{"formula": "K3SbSe4", "sg": "No. 161", "case": "P dopant on a Se site (P_Se) (4-fold site), 1 out of 16", "xc": "PBEsol", "total spin moment per cell [μ_B]": 0.999, "highest spin moment of any atom [μ_B]": 0.311}
{"formula": "HgLi3", "sg": "No. 225", "xc": "LDA", "electronic density of states near the Fermi level (within about 0.4 eV) [states/eV per atom]": 0.432}
{"formula": "Pb2STe", "sg": "R-3m", "case": "(11-20) surface, 6.7 Å film", "xc": "HSEsol", "conduction band minimum below the vacuum level [eV]": 4.5}
{"formula": "B3C6P2N", "sg": "No. 1", "xc": "PBEsol", "mean clamped-ion dielectric constant": 7.570}
{"formula": "CoNi3Si8", "sg": "No. 65", "case": "As dopant on a Si site (As_Si) (next to 2 Co, 2 Ni and 6 Si), 12.5% As doping", "xc": "r2SCAN", "electronic density of states near the Fermi level (within about 0.4 eV) [states/eV per atom]": 0.265}
{"formula": "Al2SeS", "case": "Bi dopant on a S site (Bi_S) in a sheet, 1 out of 8", "xc": "PBEsol", "total spin moment per cell [μ_B]": 1, "highest spin moment of any atom [μ_B]": 0.192}
{"formula": "RuAs4 (010)", "sg": "No. 14", "case": "slab thickness = 7.6 Å", "xc": "HSE06", "conduction band minimum below the vacuum level [eV]": 4.6}
{"formula": "W3MoSe3Te5", "sg": "No. 6", "xc": "PBE+D3(BJ)", "electronic density of states near the Fermi level (within about 0.4 eV) [states/eV per atom]": 0.296}
{"formula": "Cd3Hg2SeTe4 (100)", "sg": "No. 119", "case": "slab thickness = 4.6 Å", "xc": "PBE", "calculated band gap Eg [eV]": 1.4}
{"formula": "InCu2Sb", "sg": "No. 187", "xc": "PBE", "remark": "without LO-TO splitting", "maximum zone-center phonon frequency (no LO-TO splitting) [cm^-1]": 215}
{"formula": "In3AlGa2Sb6", "sg": "No. 5", "xc": "PET-OMAD-S (machine-learned potential)", "B0 [GPa]": 43}
{"formula": "SiP", "case": "sheet", "xc": "WC", "conduction band minimum below the vacuum level [eV]": 3.9}
{"formula": "NiAs-type FeTe", "xc": "MACE-MPA-0 (machine-learned potential)", "E_form [eV atom⁻¹]": 0.0}
{"formula": "AuCu3-type YIn3", "sg": "No. 221", "xc": "AM05", "remark": "doubtful", "electronic density of states near the Fermi level (within about 0.4 eV) [states/eV per atom]": 0.375}
{"formula": "ScGa3O6", "sg": "No. 146", "case": "neutral Sc-on-Ga antisite defect (Sc_Ga) (site 3 of 3), supercell of 40 atoms", "xc": "PBE", "average nearest-neighbor outward relaxation at the defect site [angstrom]": 0.070, "maximum change in position of a host atom [angstrom]": 0.092}
{"formula": "LiO4I", "sg": "No. 88", "case": "2D slab, thickness of 4 layers", "xc": "r2SCAN+D4", "calculated band gap Eg [eV]": 2.3}